DFT results

r2SCAN+rVV10 gives Pm-3m LaZn(100) on Pnma Sr3SiO(010), fit 3 (remark: this method failed a lab check: work of separation) an interfacial work of separation of 1.48 J/m2.
r2SCAN+rVV10 gives Fm-3m Ac(100) on I-4 ZnGa2Se4(100) (remark: this method failed a lab check: work of separation) an interfacial work of separation of 2.03 J/m2.
r2SCAN+rVV10 predicts that cubic Pd(111) covered by tetragonal CoPt(101) has an interfacial work of separation of 4.31 J/m2, a shortest nearest-neighbour distance across the interface of 2.63 Å and a contact potential difference Φ(film) − Φ(substrate) of -0.369 eV.
r2SCAN+rVV10 gives tetragonal Tb2O2Te(101) covered by rhombohedral Sb2Te2Se(0001) an interfacial work of separation of 0.516 J/m2, a shortest nearest-neighbour distance across the interface of 3.19 Å and an interfacial dipole energy of 1.33 eV.
r2SCAN+rVV10 gives hexagonal V2AlC(0001) covered by hexagonal Os(0001) an interfacial work of separation of 6.25 J/m2, a shortest nearest-neighbour distance across the interface of 2.38 Å and a contact potential difference Φ(film) − Φ(substrate) of 0.526 eV.
r2SCAN+rVV10 predicts that cubic CaS(100) covered by orthorhombic InGaN2(100) [wurtzite (11-20)] has an interfacial work of separation of 1.95 J/m2, a shortest nearest-neighbour distance across the interface of 2.36 Å and an interfacial dipole energy of 0.906 eV.
r2SCAN+rVV10 gives tetragonal CuInS2(110) covered by cubic Ca3PN(110) an interfacial work of separation of 1.21 J/m2, a shortest nearest-neighbour distance across the interface of 2.13 Å and an interfacial dipole energy of -3.33 eV.
r2SCAN+rVV10 predicts that 6H SiC(0001)B covered by rhombohedral Ba3Nb2O8(0001) has an interfacial work of separation of 1.89 J/m2 and a shortest nearest-neighbour distance across the interface of 1.66 Å.
r2SCAN+rVV10 predicts that the Ta2C(01−11)/Pb(111) interface has an interfacial work of separation of 1.73 J/m2, an interfacial work of adhesion (bounded above by 2γ of the metal) of 0.931 J/m2, a Young contact angle θ_Y of 0 ° and an interface distance d_int of 2.47 Å.
r2SCAN+rVV10 gives tetragonal AgInSe2(110) covered by cubic BAs(110) an interfacial work of separation of 0.927 J/m2, a shortest nearest-neighbour distance across the interface of 2.06 Å and an interfacial dipole energy of 0.285 eV.
r2SCAN+rVV10 gives cubic Si(100) covered by orthorhombic Cs2S(001), fit 2 an interfacial work of separation of 0.820 J/m2, a shortest nearest-neighbour distance across the interface of 2.18 Å and an interfacial dipole energy of -3.27 eV.
r2SCAN+rVV10 predicts that P63mc CdSe(10-10) on R-3c Al2O3(0001) has an interfacial work of separation of 0.925 J/m2, a shortest nearest-neighbour distance across the interface of 2.31 Å and an interfacial dipole energy of 1.80 eV.
r2SCAN+rVV10 predicts that orthorhombic SiSe2(010) covered by cubic BaZrO3(100) has an interfacial work of separation of 0.370 J/m2, a shortest nearest-neighbour distance across the interface of 3.09 Å and an interfacial dipole energy of 0.690 eV.
r2SCAN+rVV10 predicts that I4/mmm In(101) on Pmmn Ag3Sn(100) has an interfacial work of separation of 1.33 J/m2, a shortest nearest-neighbour distance across the interface of 2.90 Å and a contact potential difference Φ(film) − Φ(substrate) of -0.575 eV.
r2SCAN+rVV10 predicts that I4/mmm Sr2ZnN2(001) on P-3m1 Sm2O2S(01-11) has an interfacial work of separation of 1.04 J/m2, a shortest nearest-neighbour distance across the interface of 2.36 Å and an interfacial dipole energy of -1.89 eV.
r2SCAN+rVV10 gives tetragonal NbP(101) covered by tetragonal TaP(101), fit 4 an interfacial work of separation of 4.22 J/m2, a shortest nearest-neighbour distance across the interface of 2.40 Å and a contact potential difference Φ(film) − Φ(substrate) of 0.209 eV.
r2SCAN+rVV10 gives trigonal HfSe2(0001) covered by trigonal ZrTe2(0001) (remark: this method failed a lab check: work of separation) an interfacial work of separation of 0.265 J/m2.
r2SCAN+rVV10 gives hexagonal WN(10-10) covered by cubic LuMg(100) an interfacial work of separation of 3.46 J/m2, a shortest nearest-neighbour distance across the interface of 2.11 Å and a contact potential difference Φ(film) − Φ(substrate) of -1.86 eV.
r2SCAN+rVV10 gives orthorhombic FeP2(010) covered by rhombohedral Ge4As2Te7(0001) an interfacial work of separation of 0.527 J/m2, a shortest nearest-neighbour distance across the interface of 2.37 Å and an interfacial dipole energy of -0.788 eV.
r2SCAN+rVV10 gives tetragonal PbTiO3(100) covered by tetragonal MgF2(110) an interfacial work of separation of 0.861 J/m2, a shortest nearest-neighbour distance across the interface of 1.97 Å and an interfacial dipole energy of 1.05 eV.
r2SCAN+rVV10 predicts that monoclinic Bi2In4S9(100) covered by cubic LiH(100) has an interfacial work of separation of 0.143 J/m2, a shortest nearest-neighbour distance across the interface of 2.63 Å and an interfacial dipole energy of -0.420 eV.
r2SCAN+rVV10 gives tetragonal Sr2TiO4(001) covered by cubic ScSe(100) (remark: this method failed a lab check: work of separation) an interfacial work of separation of 1.76 J/m2.
r2SCAN+rVV10 predicts that monoclinic HfZrO4(102) [ferroelectric hafnia (210)] covered by cubic BN(110), fit 3 has an interfacial work of separation of 1.28 J/m2, a shortest nearest-neighbour distance across the interface of 1.50 Å and an interfacial dipole energy of 2.31 eV.
r2SCAN+rVV10 gives trigonal SrMg2Sb2(0001) covered by cubic GaN(110) an interfacial work of separation of 1.26 J/m2, a shortest nearest-neighbour distance across the interface of 2.01 Å and an interfacial dipole energy of 0.971 eV.